DFT (r2SCAN) predicts that Ca2MgPd4Ga3 in P-4m2 has an unscreened free-carrier plasma energy ħω_p of 4.41 eV, a lowest of the three principal unscreened plasma energies of 4.35 eV, an energy of the lowest plasmon mode of 10.95 eV, a plasmonic quality factor −ε_1/ε_2 at 633 nm of 1.0, a solar-weighted absorptance of an optically thick sample of 30 % and a VLT (10 nm film) of 37 %.
DFT (r2SCAN) gives tetragonal LaMg2AuGe in I4mm an unscreened free-carrier plasma energy ħω_p of 3.38 eV, a lowest of the three principal unscreened plasma energies of 1.61 eV, an energy of the lowest plasmon mode of 11.67 eV, a plasmonic quality factor −ε_1/ε_2 at 633 nm of 0.19, a solar-weighted absorptance of an optically thick sample of 44 % and a VLT (10 nm film) of 25 %.
DFT (r2SCAN) predicts that trigonal Ti10GaSb6 in P-31m has an unscreened free-carrier plasma energy ħω_p of 2.08 eV, a lowest of the three principal unscreened plasma energies of 1.68 eV, an energy of the lowest plasmon mode of 17.77 eV, a solar-weighted absorptance of an optically thick sample of 46 %, a VLT (10 nm film) of 30 % and a hyperbolic bandwidth of 0.00 eV.
DFT (r2SCAN) predicts that orthorhombic Mg5Pd6Au in Immm has an unscreened free-carrier plasma energy ħω_p of 5.78 eV, a lowest of the three principal unscreened plasma energies of 5.05 eV, a plasmonic quality factor −ε_1/ε_2 at 633 nm of 0.68, a solar-weighted absorptance of an optically thick sample of 31 %, a VLT (10 nm film) of 34 % and a hyperbolic bandwidth of 0.00 eV.
DFT (r2SCAN) predicts that tetragonal Ca4MgPd3 in I4/mcm has an unscreened free-carrier plasma energy ħω_p of 2.95 eV, an energy of the lowest plasmon mode of 7.38 eV, a plasmonic quality factor −ε_1/ε_2 at 633 nm of 0.86, a solar-weighted absorptance of an optically thick sample of 36 %, a VLT (10 nm film) of 45 % and a hyperbolic bandwidth of 0.00 eV.
DFT (r2SCAN) gives tetragonal Hf2MnPt in P4/mmm an unscreened free-carrier plasma energy ħω_p of 4.49 eV, a lowest of the three principal unscreened plasma energies of 3.60 eV, an energy of the lowest plasmon mode of 13.75 eV, a solar-weighted absorptance of an optically thick sample of 46 %, a VLT (10 nm film) of 19 % and a hyperbolic bandwidth of 0.00 eV.
DFT (r2SCAN) gives tetragonal Ca2ScPd4Ga3 in P-4m2 an unscreened free-carrier plasma energy ħω_p of 3.37 eV, a lowest of the three principal unscreened plasma energies of 2.24 eV, an energy of the lowest plasmon mode of 11.26 eV, a plasmonic quality factor −ε_1/ε_2 at 633 nm of 0.56, a solar-weighted absorptance of an optically thick sample of 37 % and a VLT (10 nm film) of 34 %.
DFT (r2SCAN) predicts that orthorhombic LaNi4Ga in Cmmm has an unscreened free-carrier plasma energy ħω_p of 3.31 eV, a lowest of the three principal unscreened plasma energies of 3.02 eV, an energy of the lowest plasmon mode of 14.03 eV, a plasmonic quality factor −ε_1/ε_2 at 633 nm of 0.36, a solar-weighted absorptance of an optically thick sample of 35 % and a VLT (10 nm film) of 24 %.
DFT (r2SCAN) predicts that CsCl-type YTl in Pm-3m has an unscreened free-carrier plasma energy ħω_p of 4.30 eV, an energy of the lowest plasmon mode of 10.91 eV, a plasmonic quality factor −ε_1/ε_2 at 633 nm of 0.19, a solar-weighted absorptance of an optically thick sample of 38 %, a VLT (10 nm film) of 19 % and an average interband ε₂ between 800 and 2500 nm of 36.
r2SCAN+rVV10 gives trigonal Sr3La2Pt4Zn2 in P-3m1 an unscreened free-carrier plasma energy ħω_p of 2.81 eV, a lowest of the three principal unscreened plasma energies of 2.17 eV, an energy of the lowest plasmon mode of 10.70 eV, a plasmonic quality factor −ε_1/ε_2 at 633 nm of 0.33, a solar-weighted absorptance of an optically thick sample of 44 % and a VLT (10 nm film) of 39 %.
DFT (r2SCAN) gives rhombohedral Sc4PtAgAu2 in R-3m an unscreened free-carrier plasma energy ħω_p of 4.95 eV, a lowest of the three principal unscreened plasma energies of 4.43 eV, an energy of the lowest plasmon mode of 11.80 eV, a plasmonic quality factor −ε_1/ε_2 at 633 nm of 0.59, a solar-weighted absorptance of an optically thick sample of 40 % and a VLT (10 nm film) of 54 %.
DFT (r2SCAN) predicts that orthorhombic Sr4RhZn3 in Pmm2 has an unscreened free-carrier plasma energy ħω_p of 3.18 eV, a lowest of the three principal unscreened plasma energies of 1.86 eV, an energy of the lowest plasmon mode of 6.97 eV, a plasmonic quality factor −ε_1/ε_2 at 633 nm of 0.50, a solar-weighted absorptance of an optically thick sample of 38 % and a VLT (10 nm film) of 40 %.
DFT (r2SCAN) predicts that rhombohedral Y3Pd2Al7 in R-3m has an unscreened free-carrier plasma energy ħω_p of 4.25 eV, a lowest of the three principal unscreened plasma energies of 3.31 eV, an energy of the lowest plasmon mode of 14.87 eV, a solar-weighted absorptance of an optically thick sample of 44 %, a VLT (10 nm film) of 23 % and a hyperbolic bandwidth of 0.00 eV.
DFT (r2SCAN) predicts that cubic ZnAl5S8 in F-43m has an unscreened free-carrier plasma energy ħω_p of 3.18 eV, an energy of the lowest plasmon mode of 1.42 eV, a width of the transparency window above the plasmon of 1.34 eV, a solar-weighted absorptance of an optically thick sample of 68 %, a VLT (10 nm film) of 94 % and an average interband ε₂ between 800 and 2500 nm of 1.7.
DFT (r2SCAN) predicts that tetragonal Ta4CoNi in I422 has an unscreened free-carrier plasma energy ħω_p of 3.67 eV, an energy of the lowest plasmon mode of 20.66 eV, a plasmonic quality factor −ε_1/ε_2 at 633 nm of 0.06, a solar-weighted absorptance of an optically thick sample of 38 %, a VLT (10 nm film) of 18 % and a hyperbolic bandwidth of 0.00 eV.
DFT (r2SCAN) gives cubic PuRh3 in Pm-3m an unscreened free-carrier plasma energy ħω_p of 5.58 eV, a lowest of the three principal unscreened plasma energies of 5.30 eV, an energy of the lowest plasmon mode of 11.20 eV, a plasmonic quality factor −ε_1/ε_2 at 633 nm of 0.20, a solar-weighted absorptance of an optically thick sample of 36 % and a VLT (10 nm film) of 17 %.
DFT (r2SCAN) gives tetragonal Mg2MoRh3 in P4/mmm an unscreened free-carrier plasma energy ħω_p of 5.86 eV, a lowest of the three principal unscreened plasma energies of 5.33 eV, an energy of the lowest plasmon mode of 12.66 eV, a plasmonic quality factor −ε_1/ε_2 at 633 nm of 0.36, a solar-weighted absorptance of an optically thick sample of 35 % and a VLT (10 nm film) of 20 %.
DFT (r2SCAN) predicts that cubic TiTa2Nb in F-43m has an unscreened free-carrier plasma energy ħω_p of 7.10 eV, an energy of the lowest plasmon mode of 13.84 eV, a plasmonic quality factor −ε_1/ε_2 at 633 nm of 0.21, a solar-weighted absorptance of an optically thick sample of 35 %, a VLT (10 nm film) of 34 % and an average interband ε₂ between 800 and 2500 nm of 27.
DFT (r2SCAN) predicts that Ba2AgAu4Zn3 in P-4m2 has an unscreened free-carrier plasma energy ħω_p of 4.70 eV, a lowest of the three principal unscreened plasma energies of 3.88 eV, an energy of the lowest plasmon mode of 7.64 eV, a plasmonic quality factor −ε_1/ε_2 at 633 nm of 0.46, a solar-weighted absorptance of an optically thick sample of 33 % and a VLT (10 nm film) of 28 %.
DFT (r2SCAN) gives AlTi7N8 in Fm-3m an unscreened free-carrier plasma energy ħω_p of 5.68 eV, an energy of the lowest plasmon mode of 2.62 eV, a width of the transparency window above the plasmon of 0.00 eV, a plasmonic quality factor −ε_1/ε_2 at 633 nm of 2.5, a solar-weighted absorptance of an optically thick sample of 29 % and a VLT (10 nm film) of 72 %.
DFT (r2SCAN) predicts that tetragonal Ti2MnFe in P4/mmm has an unscreened free-carrier plasma energy ħω_p of 5.04 eV, an energy of the lowest plasmon mode of 15.85 eV, a solar-weighted absorptance of an optically thick sample of 44 %, a VLT (10 nm film) of 27 %, a hyperbolic bandwidth of 0.00 eV and an average interband ε₂ between 800 and 2500 nm of 28.
DFT (r2SCAN) predicts that tetragonal ZrNi5Si in P4/mmm has an unscreened free-carrier plasma energy ħω_p of 2.74 eV, a lowest of the three principal unscreened plasma energies of 2.55 eV, an energy of the lowest plasmon mode of 16.71 eV, a plasmonic quality factor −ε_1/ε_2 at 633 nm of 0.04, a solar-weighted absorptance of an optically thick sample of 40 % and a VLT (10 nm film) of 14 %.
DFT (r2SCAN) predicts that hexagonal Zr3AuAl3Si2 in P-62m has an unscreened free-carrier plasma energy ħω_p of 2.08 eV, an energy of the lowest plasmon mode of 17.28 eV, a solar-weighted absorptance of an optically thick sample of 45 %, a VLT (10 nm film) of 21 %, a hyperbolic bandwidth of 0.00 eV and an average interband ε₂ between 800 and 2500 nm of 38.
DFT (r2SCAN) gives orthorhombic V5Sb in Cmmm an unscreened free-carrier plasma energy ħω_p of 3.12 eV, a lowest of the three principal unscreened plasma energies of 2.99 eV, an energy of the lowest plasmon mode of 19.86 eV, a solar-weighted absorptance of an optically thick sample of 42 %, a VLT (10 nm film) of 19 % and a hyperbolic bandwidth of 0.00 eV.